Relaxed structures from a DFT study of the ligand transfer F* + AlCl(CH3)2 → Cl* + AlF(CH3)2, which hands Cl to a top Y atom (originally bonded to 8 F) on YF3(010)

They can include metastable forms and reference structures, such as a clean host or a free molecule. Learned potentials proposed many of the starting structures, and made any amorphous part.

A slab (AlC2ClF108H6Y36), relaxed in r2SCAN+rVV10 with the first 36 atoms held:
154
Lattice="13.0249 0 0 4.3416 12.7437 0 0 0 27.5" pbc="T T F"
F 1.567 1.014 6
F 5.909 1.014 6
F 10.25 1.014 6
F 4.946 4.2 6
F 9.287 4.2 6
F 13.629 4.2 6
F 5.909 7.386 6
F 10.25 7.386 6
F 14.592 7.386 6
F 4.946 10.572 6
F 9.287 10.572 6
F 13.629 10.572 6
F 3.89 0.137 7.216
F 8.231 0.137 7.216
F 12.573 0.137 7.216
F 2.623 3.323 7.216
F 6.965 3.323 7.216
F 11.306 3.323 7.216
F 3.889 6.509 7.216
F 8.231 6.509 7.216
F 12.573 6.509 7.216
F 6.965 9.695 7.216
F 11.306 9.695 7.216
F 15.648 9.695 7.216
Y 4.694 2.387 7.258
Y 9.035 2.386 7.258
Y 13.377 2.387 7.258
Y 6.161 5.572 7.258
Y 10.502 5.572 7.258
Y 14.844 5.572 7.258
Y 4.694 8.758 7.258
Y 9.035 8.758 7.258
Y 13.377 8.758 7.258
Y 6.161 11.944 7.258
Y 10.502 11.944 7.258
Y 14.844 11.944 7.258
F 1.617 1.062 8.57
F 5.962 1.056 8.568
F 10.304 1.06 8.571
F 4.898 4.246 8.571
F 9.237 4.243 8.576
F 13.575 4.244 8.571
F 5.96 7.424 8.572
F 10.301 7.428 8.578
F 14.639 7.428 8.576
F 4.895 10.611 8.572
F 9.23 10.617 8.565
F 13.581 10.609 8.577
F 3.82 2.149 9.385
F 8.162 2.143 9.385
F 12.501 2.146 9.395
F 2.692 5.333 9.392
F 7.045 5.326 9.397
F 11.375 5.332 9.4
F 3.82 8.508 9.394
F 8.155 8.509 9.381
F 12.502 8.512 9.399
F 7.023 11.704 9.38
F 11.376 11.687 9.388
F 15.723 11.7 9.384
Y 2.458 0.842 10.681
Y 6.803 0.818 10.671
Y 11.145 0.83 10.68
F 1.788 3.048 10.685
F 6.146 3.046 10.687
F 10.473 3.053 10.695
Y 4.06 4.026 10.685
Y 8.397 4.013 10.693
Y 12.736 4.019 10.685
F 4.725 6.232 10.687
F 9.073 6.228 10.716
F 13.388 6.23 10.696
Y 6.801 7.197 10.685
Y 11.153 7.215 10.7
Y 15.471 7.209 10.7
F 6.142 9.415 10.688
F 10.465 9.411 10.691
F 14.829 9.42 10.687
Y 4.052 10.385 10.683
Y 8.379 10.399 10.658
Y 12.743 10.376 10.712
F 4.712 12.612 10.684
F 9.049 12.604 10.663
F 13.405 12.596 10.683
F 8.192 8.511 11.948
F 3.826 2.147 11.964
F 8.177 2.117 11.953
F 12.484 2.155 11.994
F 2.684 5.322 11.965
F 7.055 5.32 11.988
F 11.35 5.312 11.99
F 3.825 8.502 11.983
F 12.5 8.508 11.996
F 7.012 11.706 11.961
F 11.371 11.687 11.969
F 15.715 11.693 11.961
F 5.947 1.029 12.771
F 1.617 1.075 12.792
F 10.31 1.054 12.793
F 13.558 4.25 12.807
F 4.889 4.267 12.795
F 5.994 7.426 12.799
F 14.627 7.419 12.816
F 4.875 10.611 12.799
F 13.58 10.596 12.822
F 9.195 10.65 12.768
F 9.215 4.212 12.886
F 10.35 7.43 12.875
F 6.908 3.24 14.028
Y 8.994 8.808 14.044
F 3.882 0.14 14.144
F 8.21 0.135 14.115
F 12.594 0.138 14.141
Y 8.967 2.289 14.099
Y 4.703 2.385 14.092
Y 13.373 2.391 14.12
F 2.64 3.315 14.131
Y 10.54 5.548 14.1
Y 6.214 5.553 14.132
Y 14.892 5.56 14.104
F 3.955 6.478 14.127
F 8.289 6.586 14.105
Y 4.696 8.737 14.113
F 6.952 9.701 14.101
F 11.246 9.716 14.105
Y 10.49 11.938 14.101
Y 14.88 11.924 14.095
Y 6.151 11.953 14.102
F 11.255 3.36 14.232
F 12.554 6.489 14.204
Y 13.38 8.761 14.249
F 15.663 9.685 14.185
F 10.246 0.988 15.346
F 14.734 7.33 15.348
F 9.237 10.573 15.348
F 1.567 1.024 15.364
F 5.92 1.006 15.352
F 4.989 4.185 15.367
F 13.673 4.178 15.364
F 5.955 7.385 15.361
F 4.967 10.563 15.364
F 13.662 10.675 15.372
F 10.184 7.434 15.523
Cl 8.936 4.294 15.948
F 12.437 8.46 16.255
H 11.99 5.147 16.677
Al 11.156 7.617 17.077
C 11.717 5.803 17.512
H 9.959 9.771 17.788
H 10.97 5.268 18.103
H 12.629 5.855 18.118
C 10.128 8.787 18.232
H 9.145 8.364 18.462
H 10.625 8.95 19.192

A slab (AlC2ClF108H6Y36), relaxed in r2SCAN+rVV10 with the first 36 atoms held:
154
Lattice="13.0249 0 0 4.3416 12.7437 0 0 0 27.5" pbc="T T F"
F 1.567 1.014 6
F 5.909 1.014 6
F 10.25 1.014 6
F 4.946 4.2 6
F 9.287 4.2 6
F 13.629 4.2 6
F 5.909 7.386 6
F 10.25 7.386 6
F 14.592 7.386 6
F 4.946 10.572 6
F 9.287 10.572 6
F 13.629 10.572 6
F 3.89 0.137 7.216
F 8.231 0.137 7.216
F 12.573 0.137 7.216
F 2.623 3.323 7.216
F 6.965 3.323 7.216
F 11.306 3.323 7.216
F 3.889 6.509 7.216
F 8.231 6.509 7.216
F 12.573 6.509 7.216
F 6.965 9.695 7.216
F 11.306 9.695 7.216
F 15.648 9.695 7.216
Y 4.694 2.387 7.258
Y 9.035 2.386 7.258
Y 13.377 2.387 7.258
Y 6.161 5.572 7.258
Y 10.502 5.572 7.258
Y 14.844 5.572 7.258
Y 4.694 8.758 7.258
Y 9.035 8.758 7.258
Y 13.377 8.758 7.258
Y 6.161 11.944 7.258
Y 10.502 11.944 7.258
Y 14.844 11.944 7.258
F 1.616 1.063 8.574
F 5.956 1.059 8.57
F 10.306 1.062 8.573
F 4.899 4.241 8.574
F 9.24 4.242 8.576
F 13.58 4.239 8.582
F 5.96 7.424 8.574
F 10.305 7.425 8.57
F 14.644 7.427 8.57
F 4.891 10.616 8.57
F 9.231 10.617 8.566
F 13.577 10.615 8.569
F 8.155 2.146 9.385
F 12.503 2.15 9.414
F 3.812 2.15 9.401
F 2.697 5.326 9.386
F 7.04 5.323 9.392
F 11.387 5.321 9.397
F 3.822 8.515 9.382
F 8.163 8.505 9.381
F 12.513 8.509 9.385
F 7.026 11.704 9.386
F 11.375 11.698 9.382
F 15.717 11.701 9.391
Y 2.451 0.838 10.694
Y 6.796 0.826 10.677
Y 11.145 0.832 10.691
F 6.134 3.042 10.7
F 1.78 3.053 10.712
F 10.474 3.051 10.705
Y 4.061 4.023 10.69
Y 8.398 4.013 10.693
Y 12.741 4.013 10.722
F 4.711 6.233 10.682
F 9.067 6.223 10.7
F 13.403 6.224 10.707
Y 2.469 7.212 10.669
Y 6.807 7.196 10.69
Y 11.155 7.205 10.673
F 6.138 9.412 10.676
F 10.484 9.418 10.667
F 14.829 9.422 10.678
Y 4.055 10.39 10.685
Y 8.389 10.389 10.668
Y 12.738 10.392 10.681
F 4.711 12.612 10.683
F 9.049 12.609 10.674
F 13.408 12.598 10.678
F 8.186 2.111 11.951
F 12.473 2.148 12.026
F 3.795 2.162 11.997
F 2.656 5.321 11.957
F 7.029 5.301 11.97
F 11.356 5.32 11.981
F 3.837 8.503 11.967
F 8.172 8.516 11.955
F 12.521 8.518 11.965
F 7.027 11.693 11.961
F 11.377 11.694 11.963
F 15.727 11.698 11.981
F 1.591 1.048 12.803
F 5.941 1.048 12.77
F 10.312 1.042 12.812
F 4.847 4.286 12.82
F 5.972 7.391 12.796
F 14.662 7.45 12.785
F 10.347 7.464 12.777
F 4.896 10.604 12.792
F 9.233 10.62 12.771
F 13.587 10.613 12.796
F 9.191 4.229 12.872
F 13.535 4.221 12.931
F 6.884 3.221 14.003
F 8.274 6.586 14.034
F 3.918 0.113 14.102
F 8.208 0.118 14.123
Y 8.973 2.31 14.097
Y 4.669 2.39 14.113
Y 6.249 5.528 14.14
Y 10.504 5.622 14.093
Y 14.904 5.614 14.069
F 12.576 6.522 14.134
Y 4.723 8.736 14.106
Y 9.049 8.778 14.088
Y 13.37 8.761 14.109
F 6.973 9.674 14.121
F 11.307 9.719 14.139
Y 6.192 11.917 14.1
Y 14.865 11.914 14.121
Y 10.481 11.953 14.095
F 12.589 0.108 14.179
Y 13.315 2.308 14.202
F 2.573 3.354 14.244
F 11.226 3.419 14.226
F 3.903 6.527 14.161
F 15.666 9.682 14.153
F 1.69 0.969 15.327
F 5.9 1.02 15.355
F 10.208 0.973 15.35
F 4.99 4.189 15.375
F 5.957 7.356 15.356
F 10.271 7.427 15.35
F 14.594 7.389 15.357
F 4.976 10.545 15.363
F 9.266 10.585 15.352
F 13.637 10.558 15.371
F 13.716 4.444 15.588
Cl 8.847 4.334 15.913
F 12.622 2.375 16.336
H 11.414 5.666 17.131
Al 13.205 3.784 17.22
H 2.453 2.675 17.575
C 11.805 4.963 17.877
C 1.818 3.344 18.165
H 10.938 4.426 18.269
H 2.413 4.23 18.407
H 12.19 5.584 18.691
H 1.624 2.834 19.113
